| Compound | Space group | System | Method | Remark | Result |
|---|---|---|---|---|---|
| indium aluminum phosphide (InAl2P3) | Imm2 | - | HSE | - | computed VBM–CBM gap 2.24 eV |
| indium gallium telluride (InGaTe2) | P-6m2 | Cl_Te (next to 3 Ga), 1 in 16 | r2SCAN+D4 | - | computed largest spacing between adjacent energy levels near the Fermi level 0.323 eV; computed electronic gap between occupied and empty levels 0.000 eV |
| Pt3Al | I4/mcm | neutral Pt-on-Al antisite, 32-atom cell, Pt-rich | PET-OMAD-S (machine-learned potential) | doubtful | ΔEf 0.36 eV |
| SnPtS2TeSe | Pm | - | PBE+D3(BJ) | - | volume per atom 22.2 Å^3/atom |
| Al7P4As3 | R3m | V_As^{0} (site 3 of 3), 42-atom cell, from the pure elements | PBE+D3(BJ) | doubtful: it includes the strain energy of another functional's geometry | ΔEf 4.03 eV |
| indium scandium aluminum oxide (InScAl2O6) | P21/c | (010) slab, 10.3 Å film | r2SCAN+rVV10 | - | electron affinity 3.65 eV |
| MgO | Fm-3m | Cl substituting for O, 1 in 16 | SevenNet-l3i5 (machine-learned potential) | - | energy of substitution 5.60 eV |
| potassium lithium tantalum oxide (KLiTa2O6) | C2 | - | r²SCAN | - | directional harmonic mean hole mass ⟨1/mh*⟩⁻¹ 1.641 m₀ |